First-principles data

Within transition-state theory on rev-vdW-DF2//r2SCAN+rVV10, the reaction [C6H5S]* + Hf(NMe2)4 → NMe2* + [C6H5S]Hf(NMe2)3* (Hf(NMe2)4 = tetrakis(dimethylamido)hafnium) at a full inhibitor layer of benzenethiol (bound by PhSH → C6H5S* + ½ H2; 1.9 per nm²) on clean Ru(0001) (surface cell area 1.57 nm², p = 10 Pa) (remark: not checked against measurements; from a constrained structure, not a true saddle; with estimated vibrations) is found to have a log10 of the rate constant of the reaction from the adsorbed state in s⁻¹ (250 °C) of -4.9.
Within optB88-vdW//r2SCAN+rVV10, the reaction N-H* + Ru(EtCp)2 → N-Ru(EtCp)* + EtCpH (Ru(EtCp)2 = bis(ethylcyclopentadienyl)ruthenium) at a full inhibitor layer of 1,2-ethanedithiol (bound by ethanedithiol + NH2* → C2H5S2* + NH3; 3.4 per nm²) on a-Si3N4 slab terminated by NH2 (4.3 nm⁻²) and NH (4.3 nm⁻²) (in-plane cell area 1.16 nm²) (remark: not checked against measurements; an unconfirmed saddle; its edge-sharing tetrahedra may be unusually reactive; one patch of a glass that a learned potential made; the reference layer relaxed to a lower form; the slab has a lower form) is found to have a transition-state energy (relative to the separated reactants) of 2.22 eV and a shift of the transition-state energy by the inhibitor (inhibited less uninhibited surface, each at its best site) of 0.92 eV.
Within transition-state theory on optB88-vdW//r2SCAN+rVV10, bis(ethylcyclopentadienyl)ruthenium adsorbed on a full inhibitor layer of (dimethylamino)trimethylsilane (bound by SiMe3(NMe2) → SiC3H9* + C2H6N*; 0.8 per nm²) on clean a-HfO2 surface (in-plane cell area 1.19 nm²) (remark: not checked against measurements; one patch of a glass that a learned potential made; with estimated vibrations) is found to have a Arrhenius activation energy of molecular desorption (250 °C) of 1.19 eV, a log10 of the rate constant of molecular desorption in s⁻¹ (150 °C) of 4.1, a log10 of the rate constant of molecular desorption in s⁻¹ (250 °C) of 6.8 and a log10 of the rate constant of molecular desorption in s⁻¹ (350 °C) of 8.6.
Within RPBE//r2SCAN+rVV10, the reaction Mo(CO)6 → Mo(CO)5* + CO* (and then CO leaves to the gas) on Cu(100) carrying one Cl per two surface atoms in fourfold hollows, c(2×2) ordered (in-plane cell area 1.01 nm²) (remark: r2SCAN+rVV10 missed its lab check on barriers) is found to have an activation barrier (from the adsorbed state) of 1.79 eV and a transition-state energy (relative to the separated reactants) of 2.05 eV.
Within rev-vdW-DF2//r2SCAN+rVV10, the reaction Mo(cht)(CO)3 → C10H7MoO3* + H* (by C-H scission, on the surface's metal atoms; Mo(cht)(CO)3 = tricarbonyl(cycloheptatriene)molybdenum) at a full inhibitor layer of pyridine (bound by pyridine → C5H4N* + ½ H2; 4.5 per nm²), less one molecule per cell, on clean TiN (100) facet (in-plane cell area 1.78 nm²) (remark: not checked against measurements; a product has no bond to the surface, and might desorb) is found to have a reaction energy (from the separated reactants to the adsorbed products) of 0.67 eV.
Within r2SCAN+rVV10, the reaction Mo(MeCp)(CO)2(NO) → Mo(MeCp)(CO)(NO)* + CO (Mo(MeCp)(CO)2(NO) = dicarbonyl(methylcyclopentadienyl)(nitrosyl)molybdenum) at a full inhibitor layer of bis(dimethylamino)dimethylsilane (bound by SiMe2(NMe2)2 + H* → SiC4H12N* + C2H7N; 2.1 per nm²) on amorphous SiO2 with 4.1 OH per nm² (1.45 nm² cell) (remark: an unconfirmed saddle; one patch of a glass that a learned potential made; the slab has a lower form) is found to have a Bader charge of the reacting O atom at the transition state of -1.46 e, a Bader charge of the reacting Mo atom at the transition state of 1.54 e and a Bader charge of the reacting C atom at the transition state of 1.10 e.
Within rev-vdW-DF2//r2SCAN+rVV10, the reaction MoOF4 → MoOF4* (between the inhibitors) at a full inhibitor layer of butanethiol (bound by BuSH → C4H9S* + ½ H2; 6.1 per nm²), less one molecule per cell, on clean W(110) (in-plane cell area 1.48 nm²) (remark: not checked against measurements; the adsorbed precursor is ionized, so this holds only at about one per cell; the reference layer relaxed to a lower form; the top may be a constrained point on the way into the layer) is found to have an activation barrier (from the adsorbed state) of 0.24 eV.
Within transition-state theory on optB88-vdW//r2SCAN+rVV10, bis(ethylcyclopentadienyl)ruthenium adsorbed on a full inhibitor layer of aniline (bound by aniline → C6H6N* + ½ H2; 3.9 per nm²), less one molecule per cell, on Mo(110), with half a layer of O in threefold hollows (2×1) (1.82 nm² cell) (remark: not checked against measurements; with estimated vibrations) is found to have a Arrhenius activation energy of molecular desorption (250 °C) of 0.86 eV, a log10 of the rate constant of molecular desorption in s⁻¹ (150 °C) of 8.0, a log10 of the rate constant of molecular desorption in s⁻¹ (250 °C) of 10.0 and a log10 of the rate constant of molecular desorption in s⁻¹ (350 °C) of 11.3.
The reaction C2H5O* + H2O → EtOH + OH* at a full inhibitor layer of ethanol (bound by EtOH + OH* → C2H5O* + H2O; 3.4 per nm²) on model native oxide of Mo: a-MoO3, 4.1 OH nm⁻² (surface cell area 1.46 nm², p = 10 Pa) was studied in transition-state theory on rev-vdW-DF2//r2SCAN+rVV10 (remark: r2SCAN+rVV10 missed its lab check on layers' densities and losses; one patch of a glass that a learned potential made), where its Arrhenius activation energy of the reaction from the adsorbed state (250 °C) equals 0.58 eV, its log10 of the rate constant of the reaction from the adsorbed state in s⁻¹ (250 °C) equals 6.6 and its log10 of the reaction probability per collision (250 °C) equals -7.4.
The reaction RuO4 → RuO3* + O* (opening one of the surface's Si-Si bonds, with one of its O inserted into a bond of the surface) on Cl/Si(100)-(2×1) at one Cl per dimer atom (surface cell area 1.18 nm², p = 10 Pa) was studied in transition-state theory on rev-vdW-DF2//r2SCAN+rVV10 (remark: this method missed its lab check on sticking probabilities; a higher saddle may lie on the way; a lower, reacted state exists; a structure isn't fully relaxed; the product isn't quite the equation's), where its log10 of the reverse rate constant in s⁻¹ (250 °C) equals 7.7.
The reaction N-H* + Hf(NMe2)4 → N-Hf(NMe2)3* + HNMe2 (Hf(NMe2)4 = tetrakis(dimethylamido)hafnium) on θ-TaN(0001) with every next-layer N site taken by NH (in-plane cell area 0.89 nm²) was studied in r2SCAN+rVV10 (remark: crowded by its periodic images; its electronic state is in doubt), where its Bader charge of the reacting H atom at the transition state equals 0.48 e and its Bader charge of the reacting Hf atom at the transition state equals 2.49 e.
H2 adsorbed on wurtzite CoO(0001) with 5.7 bridging OH per nm² (a model of cobalt's native oxide), carrying the product of RuCp2 → C10H9Ru* + H* (by C-H scission, and then H2O leaves to the gas, taking the surface's OH with it) (in-plane cell area 1.40 nm²) was studied in optB88-vdW//r2SCAN+rVV10 (remark: not checked against measurements; the precursor's own reaction is doubtful; this method nearly closes the oxide's gap), where its molecular adsorption energy (negative if bound) equals -0.10 eV.
Within transition-state theory on r2SCAN+rVV10, the reaction O-H* + hexyne → O-(hexyne·H)* (with one of the surface's O pulled off it and onto the C; hexyne = 3-hexyne) on Cu2O(100) with 5.6 bridging OH per nm² (a model of copper's native oxide) (1.43 nm² cell, gas at 10 Pa) (remark: this method missed its lab check on sticking probabilities; a lower path may exist) is found to have a Arrhenius activation energy of the reaction from the adsorbed state (250 °C) of 1.19 eV, a log10 of the prefactor of the reaction from the adsorbed state in s⁻¹ (250 °C) of 11.3, a log10 of the rate constant of the reaction from the adsorbed state in s⁻¹ (250 °C) of -0.2, a log10 of the reverse rate constant in s⁻¹ (250 °C) of -6.1 and a log10 of the reaction probability per collision (250 °C) of -10.3.
The reaction C2H5O* + H2O → EtOH + OH* at a full inhibitor layer of ethanol (bound by EtOH + OH* → C2H5O* + H2O; 4.5 per nm²) on hydroxylated m-ZrO2(-111) with 4.5 bridging OH/nm² (in-plane cell area 1.33 nm²) was studied in optB88-vdW//r2SCAN+rVV10 (remark: r2SCAN+rVV10 missed its lab check on layers' densities and losses; a lower path may exist), where its activation barrier (from the adsorbed state) equals 0.86 eV and its transition-state energy (relative to the separated reactants) equals -0.28 eV.